{"compound": "10 µm of 2H-BP, doped to 2e15 cm⁻³", "method": "PBE bands corrected to HSE06 with PBE electron-phonon scattering, in an energy-diffusion equation", "E(αn = 10⁴ cm⁻¹) [MV/cm]": 1.14}
{"compound": "Cu/Co1/Ni3/Co1/Rh1/Pd1/Zn1 stack under +2% strain", "method": "Quantum ESPRESSO (ultrasoft)", "WF [eV]": 4.49}